First-principles data

reaction Sc(Me-amd)Cp2* → ScCp2* + Me-amd* on Al/Sc-terminated Al3Sc(111) precovered with 2.0 Me-amd per nm², 2.03 nm² cell, Me-amd: N,N'-dimethylacetamidinate | rev-vdW-DF2 | Sc-N distance in the transition state (breaking bond): 2.98 Å | magnitude of the transition state's imaginary frequency (rigid slab): 57 cm-1 | net Bader charge on the adsorbate in the transition state: -1.87 e | zero-point correction to the forward barrier: -0.04 eV